{"formula": "interstitial Cu in amorphous Ta50C25N25", "case": "relaxed from the largest voids, mean over sites", "xc": "RPBE on r²SCAN geometries", "remark": "the same calculation in r2SCAN missed its lab check; a learned potential made the glass; single hops understate the barrier to diffusion", "Em of the easiest single hop [eV]": 1.38, "saddle-point solution energy of the lowest-barrier hop vs. bulk Cu [eV]": 2.13}
{"formula": "cluster of 6 cobalt atoms on the (101) face of α-cristobalite SiO2 bearing 4.9 silicon-bound CH3 groups per square nanometer", "case": "lowest form found, unreacted with the surface", "xc": "rev-vdW-DF2", "remark": "the same calculation in r2SCAN+rVV10 missed its lab check; may include a change of the surface itself; rests on an intact structure that is metastable against reacting with the surface", "adatom detachment energy (one atom, final state an isolated adatom) [eV]": 3.98}
{"formula": "(0001)-oriented wurtzite-phase ZnO, surface-hydroxylated to 5.6 bridging OH groups/nm²", "case": "surface O atom (bonded to H and Zn, and to Hf of the adsorbate; donating an H bond to O; 0.6 Å above the adsorbate-free surface's top heavy atom) beside the adsorbed product of the step O-H* + HfCl4 → O-HfCl3* + HCl, coverage 0.92 per nm²", "xc": "HSE06 ΔSCF on r²SCAN+rVV10 geometries", "remark": "its lab check passed, but had no case like this; the slab has an unscreened polarization field; the slab's own field lowers the top's lines by roughly 0.2 eV against the substrate's; the product may have lower forms", "O 1s BE (vs. E_vac of the adsorbate-free surface, one-point calibration to experiment) [eV]": 533.59, "O 1s binding energy shift relative to the substrate peak [eV]": 0.48}
{"formula": "melt-quenched amorphous InGaZnO4 (quench rate 270 K/ps)", "case": "Zn atom (bonded to 5 O; to 4 O without the defect; 3.70 Å from the defect) at an O vacancy (charge +2; the missing O was bonded to 1 In, 1 Ga and 2 Zn; nearest metals Zn at 1.6 Å, In at 2.3 Å, Zn at 2.3 Å, Ga at 2.7 Å and In at 3.4 Å)", "xc": "r²SCAN", "remark": "such values missed their lab check; a learned potential made the glass", "⁶⁷Zn NMR quadrupolar coupling parameter C_Q [MHz]": -33.7, "EFG asymmetry parameter η": 0.75}
{"formula": "P(CF3)⁻ + CF3 dissociation channel of gas-phase P(CF3)2⁻", "xc": "ωB97M-V//ωB97X-D3(BJ)", "remark": "not checked against measurements", "0 K dissociation energy [eV]": 3.84}
{"formula": "initially bare Ge(100), with buckled dimers (p(2×2)), after adsorbing 1.6 Cl per nm²", "case": "removal of one surface atom as GeCl(g), 1.28 nm² cell", "xc": "RPBE//r²SCAN+rVV10", "remark": "not checked against measurements; an upper bound", "energy cost of removal at the easiest site found, with any ligands abstracted from the surface [eV]": 3.22}
{"formula": "gaseous SbEt", "case": "name: ethylantimony", "xc": "PBE0-D3(BJ)//ωB97X-D3(BJ)", "remark": "not checked against measurements", "IP_vert [eV]": 7.92, "adiabatic ionization energy [eV]": 7.84, "electron affinity (vertical) [eV]": 0.95, "adiabatic electron affinity (EA_a) [eV]": 1.01, "VDE of the anion [eV]": 1.00}
{"formula": "non-crystalline Al2O3 with 7.2 surface OH groups per square nanometer", "case": "butylsilane adsorbed, 1.11 nm² cell, gas at 10 Pa", "xc": "transition-state theory on ωB97M-V//r²SCAN+rVV10", "remark": "not checked against measurements; includes a surface proton's move; one patch of a glass that a learned potential made; the slab has a lower form", "log10(equilibrium coverage) of the molecularly adsorbed species at 250 °C, as a fraction of sites and with reactions neglected": -5.9}